1. W on Zr's site in amorphous Ni50Zr50, mean over sites: RPBE on r²SCAN geometries (remark: not checked against measurements; a learned potential made the glass; only 2 sites gave a value) substitution energy (against bulk W and bulk Zr) 1.04 eV
2. TiN(100) surface with one Ti atom 2.2 Å below it replaced by Si: RPBE on rescaled rev-vdW-DF2 geometries (remark: the same calculation in rev-vdW-DF2 missed its lab check on pure metals; run without spin, though it may be magnetic) substitution energy (Si taken from solid Si, Ti returned to solid Ti) 3.85 eV
3. substitutional Pd on one Si site 1.9 Å below the Si-terminated TaSi₂(101̄2) surface: rev-vdW-DF2 (remark: this method missed its lab check on pure metals) substitution energy (Pd taken from solid Pd, Si returned to solid Si) 1.03 eV, segregation energy (from the like site 4.2 Å deep, negative if this site is favored) -0.16 eV
4. NiAl(100) slab with one I atom substituted at the Ni site 4.3 Å below its Al-terminated surface: RPBE on rescaled rev-vdW-DF2 geometries (remark: the same calculation in rev-vdW-DF2 missed its lab check on pure metals; the clean slab may be magnetic) substitution energy (I taken from gaseous HI minus ½ H2, Ni returned to ferromagnetic solid Ni) 6.16 eV
5. Al_Ta in ε-TaN(101̄1) (N termination, site depth 0.6 Å): RPBE on rescaled rev-vdW-DF2 geometries (remark: the same calculation in rev-vdW-DF2 missed its lab check on pure metals) substitution energy (Al taken from solid Al, Ta returned to solid Ta) 0.37 eV, segregation energy (from the like site 3.7 Å deep, negative if this site is favored) -1.40 eV
6. single Ir dopant replacing a host atom 4.6 Å under the Mo(100) surface: rev-vdW-DF2 (remark: this method missed its lab check on pure metals) substitution energy (Ir taken from solid Ir, Mo returned to solid Mo) 0.06 eV
7. Be on Ta's site in amorphous Ta50Si20N30, mean over sites: PBEsol on r²SCAN geometries (remark: not checked against measurements; a learned potential made the glass) substitution energy (against bulk Be and bulk Ta) 1.29 eV
8. indium replacing one molybdenum atom 4.6 Å beneath the silicon-terminated (101̄1) face of hexagonal MoSi₂: BEEF-vdW on rescaled rev-vdW-DF2 geometries (remark: the same calculation in rev-vdW-DF2 missed its lab check on pure metals) substitution energy (In taken from gaseous InH3 minus 3/2 H2, Mo returned to solid Mo) 2.82 eV
9. Zr in place of one Ni atom 3.4 Å below the ferromagnetic Ni(100) surface: rev-vdW-DF2 (remark: this method missed its lab check on pure metals) substitution energy (Zr taken from solid Zr, Ni returned to ferromagnetic solid Ni) -0.97 eV, segregation energy (from the like site 5.2 Å deep, negative if this site is favored) 0.00 eV
10. potassium in place of an tungsten atom in amorphous Ni₅₅W₄₅, sample mean, one value per site: r2SCAN (remark: not checked against measurements; a learned potential made the glass; only 1 site gave a value) substitution energy (against bulk K and bulk W) 5.05 eV
11. single Ir-for-W substitution 3.1 Å under the terminating Si plane of tetragonal WSi₂(112): BEEF-vdW on rescaled rev-vdW-DF2 geometries (remark: the same calculation in rev-vdW-DF2 missed its lab check on pure metals) substitution energy (Ir taken from solid Ir, W returned to solid W) -0.16 eV, segregation energy (from the like site 5.1 Å deep, negative if this site is favored) -0.27 eV
12. Ga in place of one Ru atom 0.3 Å below the Ru(10-11) surface: rev-vdW-DF2 (remark: this method missed its lab check on pure metals) substitution energy (Ga taken from gaseous GaH3 minus 3/2 H2, Ru returned to solid Ru) -2.88 eV, segregation energy (from the like site 4.4 Å deep, negative if this site is favored) -1.38 eV